[PBEsol on HSE06 geometries] monoclinic ZrO2 [P21/c], Al(Zr)–Ta(Zr) complex, charge +1, spin 1/2, about C1 symmetry, nucleus: Zr with 7 O at 2.04 to 2.36 Å, 2.36 Å from the atom with the most spin (remark: a lower, rearranged state exists; the isotropic part lacks core polarization): axial ⁹¹Zr hyperfine coupling b (A∥ = a + 2b) = 0.44 MHz